Simulation summary

Calculations on the oxygen–fluorine complex (O_i–F_i) in zinc-blende GeSi (an ordered alloy, charge +1, Cs symmetry, local vibrational mode: the 5th highest of 5, in a phonon gap) with DFT (r2SCAN) yield a fraction of the mode's kinetic energy on a Ge atom 2.12 Å from the defect's F atom of 0.02 and an angle between ⟨100⟩ and the displacement of the defect O atom of 27 degrees. With DFT (r2SCAN), we obtain for the scandium–boron complex (Sc_Si–B_Si) in 4H-silicon carbide in P63mc, #186 (4H polytype, charge -1, Cs symmetry, local vibrational mode: the 2nd highest of 4, mostly of atoms other than the defect's B, in a phonon gap) a fractional contribution to the mode kinetic energy from a Sc atom in the neighbourhood of the defect of 0.04 and a fraction of the mode's kinetic energy on a C atom 1.74 Å from the defect's B atom (smaller fraction of 2 such atoms) of 0.04. Calculations on the vacancy–phosphorus complex (Va_Si–P_Si) in zircon-type hafnium orthosilicate (charge 0, C1 symmetry, local vibrational mode: the 2nd highest of 2) with DFT (r2SCAN) (remark: may lie within the host's longitudinal optical band) yield a fraction of the mode's kinetic energy on one O atom 1.32 Å from the defect O atom of 0.03 and a tilt of the defect P atom's oscillation direction away from the c-axis of 8 degrees. Calculations on the nitrogen–molybdenum complex (N_O–Mo_In) in bixbyite indium(III) oxide (charge +2, C1 symmetry, local vibrational mode: the 2nd highest of 4 found about its light atoms, mostly of atoms other than the defect's N) with DFT (r2SCAN) yield a mode kinetic energy fraction on O at 2.64 Å from the defect's N of 0.41, a fractional contribution to the mode kinetic energy from an O atom in the neighbourhood of the defect of 0.14, a mode kinetic energy fraction on O at 2.85 Å from the defect's N of 0.12, a fraction of the mode's kinetic energy on a Mo atom 1.75 Å from the defect's N atom of 0.04 and a mode kinetic energy fraction on O at 2.73 Å from the defect's N of 0.03. With DFT (r2SCAN), we obtain for the silicon–beryllium complex (Si_Ga–Be_Ga) in wurtzite gallium(III) nitride in P63mc, #186 (charge 0, Cs symmetry, local vibrational mode: the 6th highest of 9, in a phonon gap) a mode kinetic energy fraction on the defect Be of 0.27, a kinetic energy distribution (KED) fraction for the more strongly contributing of 2 N atoms located 1.80 Å from the defect Be of 0.23, a kinetic energy distribution (KED) fraction for the more weakly contributing of 2 N atoms located 1.80 Å from the defect Be of 0.21, a mode kinetic energy fraction on N at 1.76 Å from the defect's Si of 0.04, a mode kinetic energy fraction on N at 1.77 Å from the defect's Be of 0.04 and a tilt of the defect Be atom's oscillation direction away from the c-axis of 82 degrees. With DFT (r2SCAN), we obtain for Al on La's site next to Zr on La's site in hexagonal La2O3 in P-3m1 (charge +1, C1 but nearly Cs symmetry, local vibrational mode: the 3rd highest of 4 found about its light atoms) a mode kinetic energy fraction on the defect Al of 0.39, a kinetic energy distribution (KED) fraction for the more strongly contributing of 2 O atoms located 1.81 Å from the defect Al of 0.36, a kinetic energy distribution (KED) fraction for the more weakly contributing of 2 O atoms located 1.81 Å from the defect Al of 0.17 and a tilt of the defect Al atom's oscillation direction away from the c-axis of 85 degrees. With DFT (r2SCAN), we obtain for the oxygen–aluminum complex (O_i–Al_Y) in cubic yttria in Ia-3, #206 (charge +2, C1 symmetry, local vibrational mode: the highest of 3) a mode kinetic energy fraction on the defect O of 0.53, a fraction of the mode's kinetic energy on one O atom 1.45 Å from the defect O atom of 0.24, a fraction of the mode's kinetic energy on one O atom 1.46 Å from the defect O atom of 0.21 and an angle between ⟨111⟩ and the displacement of the defect O atom of 21 degrees. Calculations on the phosphorus–chlorine complex (P_Te–Cl_Te) in cubic zinc telluride (charge 0, Cs symmetry, local vibrational mode: the 9th highest of 9, mostly of atoms other than the defect's P and Cl, in a phonon gap) with DFT (r2SCAN) yield a fraction of the mode's kinetic energy on a Zn atom 2.34 Å from the defect's P atom of 0.44, a mode kinetic energy fraction on the top contributor of 3 nearby Te atoms of 0.15, a normalized kinetic energy distribution (KED) weight of the Te atom contributing 2nd most to the mode out of 3 nearby of 0.12, a fraction of the mode's kinetic energy on a Zn atom 2.33 Å from the defect's P atom (larger fraction of 2 such atoms) of 0.06, a normalised kinetic energy distribution (KED) weight of the Te atom contributing 3rd most to the mode out of 3 nearby of 0.03 and a fraction of the mode's kinetic energy on a Zn atom 2.33 Å from the defect's P atom (smaller fraction of 2 such atoms) of 0.02. Calculations on the tungsten–nitrogen complex (W_Mo–N_S) in 2H-molybdenum disulphide in P63/mmc, #194 (2H polytype, at the measured lattice, charge -1, Cs symmetry, local vibrational mode: the highest of 4) with DFT (r2SCAN) yield a mode kinetic energy fraction on the defect N of 0.91, a fractional contribution to the mode kinetic energy from a S atom in the neighbourhood of the defect of 0.04, a fraction of the mode's kinetic energy on a W atom 2.00 Å from the defect's N atom of 0.02 and a tilt of the defect N atom's oscillation direction away from the c-axis of 34 degrees. Calculations on B on Ga's site next to O on As's site in zinc-blende GaAs in F-43m (charge +1, Cs symmetry, local vibrational mode: the 3rd highest of 4) with DFT (r2SCAN) (remark: the structure may be metastable in r2SCAN) yield a mode kinetic energy fraction on the defect O of 0.51, a mode kinetic energy fraction on the defect B of 0.42, a fraction of the mode's kinetic energy on a Ga atom 1.98 Å from the defect's O atom of 0.03 and an angle between ⟨111⟩ and the displacement of the defect O atom of 10 degrees. Calculations on the hydrogen–hafnium complex (H_i–Hf_Al) in rhombohedral LAO in R-3c, #167 (charge +1, C1 symmetry, local vibrational mode: the 2nd highest of 4, mainly a stretch of Hf-H) with DFT (r2SCAN) (remark: may depend on the cell's size and k-points) yield a mode kinetic energy fraction on the defect H of 0.92, a mode kinetic energy fraction on O at 1.54 Å from the defect's H of 0.03, a fractional contribution to the mode kinetic energy from an O atom in the neighbourhood of the defect of 0.02 and a tilt of the defect H atom's oscillation direction away from the c-axis of 18 degrees. With DFT (r2SCAN), we obtain for the hydrogen–sulfur complex (H_i–S_P) in cubic indium(III) phosphide in F-43m, #216 (charge 0, C3v symmetry, local vibrational mode: the 4th highest of 4 found about its light atoms, in a phonon gap) (remark: the structure may be metastable in r2SCAN) a mode kinetic energy fraction on the defect S of 0.64, a kinetic energy distribution (KED) fraction for the more strongly contributing of 2 In atoms located 2.58 Å from the defect S of 0.09, a kinetic energy distribution (KED) fraction for the more weakly contributing of 2 In atoms located 2.58 Å from the defect S of 0.09, a mode kinetic energy fraction on In at 2.59 Å from the defect's S of 0.09 and an angle between ⟨111⟩ and the displacement of the defect S atom of 1 degrees.